{"compound": "(101) Ta2Nb2Ru surface", "space_group": "I4/mmm", "system": "9.4 Å film", "method": "GGA-PBEsol", "WF [eV]": 3.6}